[HSE06] CsKPdGe2 (space group P-6m2): lowest ω_opt(Γ) (< 0 if imaginary) = 19.31 cm-1
[r2SCAN] cubic Lu₄O (space group Pm3̄m): incompressibility = 72 GPa
[M06-SX] rhombohedral MoLa₆S₁₂ (space group R3̄): calculated minimum direct band gap = 1.403 eV
[PBEsol] monoclinic AlGaTe₂Se (space group Cc): Γ-point frequency of the computational cell's topmost phonon branch = 383.4 cm-1, mixing enthalpy with respect to Cc GaAlSe₃ and Cc GaAlTe₃ = 3.413 meV per atom